DFT results

PBEsol run on Si(110) with adsorbed H covering the rest of the surface, band of the Ge-H stretch of GeH3 bonded to Si (one mode per cell) at the reacting site after the step GeH4(g) → GeH3* + H* (at two bonded surface atoms (bare Si and bare Si)), simulation cell of 1.3 nm² (remark: not checked against measurements; the product may have lower forms; rough, from few k-points) finished: absolute IR intensity A per cell (E ∥ surface, both directions summed) = 250 km/mol
r²SCAN+rVV10 run on amorphous Si3N4 surface carrying 4.3 × 10¹⁴ NH2/cm² and 4.3 × 10¹⁴ NH/cm², band of the rock of NH2 bonded to Si (the higher in wavenumber of 2 such; one mode per cell), simulation cell of 1.2 nm² (remark: not checked against measurements; one small patch, and a learned potential made the glass) finished: IIR per cell (E ⊥ surface) = 5.5 km/mol
r²SCAN+rVV10 run on amorphous SiO2 surface with 4.1 OH groups per nm², band of the torsion of OH bonded to Si (mixed with the bend of OH bonded to Hf and Si; one mode per cell) at the reacting site before the step O-H* + (O)2HfCl2* → (O)3HfCl* + HCl (earlier: HfCl4 binds at O-H and loses Cl as HCl, then the grafted group loses Cl as HCl to another O-H), simulation cell of 1.5 nm² (remark: not checked against measurements; one small patch, and a learned potential made the glass) finished: IIR per cell (E ⊥ surface) = 0.1 km/mol